DFT results

When CoNi3SiGe [P3m1] (at 3 GPa) is calculated with MS2, the density of states within about 0.2 eV of the Fermi energy is 0.558 states/eV per atom.

When Al6NP4As [P3m1] (under 6 GPa) is calculated with MS1, the median of the energy distribution of optical transitions is 5.689 eV.